Computed values

Calculations on Cs3Sb2I6Br3 in R3m with hybrid DFT (HSE06) yield a calculated band gap of 2.3 eV.

With DD-r2SCANH with spin-orbit coupling, we obtain for MoLi₂O₄ in Pmn2₁ a calculated band gap of 8.1 eV.

With G0W0 with spin-orbit coupling, we obtain for Sr3WO6 in R-3 a calculated band gap of 5.1 eV.

With r2SCAN+rVV10, we obtain for Be₂SrP₂ in I4/mmm a calculated band gap of 1.0 eV.

With hybrid DFT (HSE06), we obtain for Nd2Ti2O7 in P-1 (remark: 4f levels left out) a calculated band gap of 4.6 eV.

With DFT-PBEsol, we obtain for CaNaP in Pnma a calculated band gap of 1.6 eV.

With evGW0, we obtain for HgRb₂Te₂ in Ibam a calculated band gap of 2.8 eV.

Calculations on ZnC₂N₄H₂ in Pnnm with G0W0 with spin-orbit coupling yield a calculated band gap of 6.0 eV.